compound  space group  system  theory  remark  substitutional energy [eV]
IrNaK$_2$Cl$_6$  I4/m  point defect I$_\text{Cl}$ (2-fold site), 1 in 18  SevenNet-l3i5 (machine-learned potential)  -  0.95
NiV$_3$Ta$_2$  R-3m  point defect Nb$_\text{Ta}$, 1 in 8  PET-OMat-S (machine-learned potential)  -  0.17
SnCdS$_2$  P4/mmm  point defect In$_\text{Sn}$, 1 in 8  r²SCAN+rVV10  -  -0.34
beta′-Mg$_9$Si$_5$  -  point defect Pb$_\text{Mg}$ (4-fold site), 1 in 18  BEEF-vdW  -  1.52
AlTa  I4$_1$/amd  point defect Ge$_\text{Al}$, 1 in 18  GGA-PBEsol  -  0.02
ZrCu4Al8  C2/m  Ga substituting for Al (12-fold site), 1 in 16  HSE  doubtful: it includes the strain energy of another functional's geometry  0.19
CaAu10Ag2  P-1  Li substituting for Ag, 1 in 4  GAM  doubtful: it includes the strain energy of another functional's geometry  -0.51
zinc-blende GaN  F-43m  Cu substituting for Ga, 1 in 16  GGA-PBEsol  -  4.18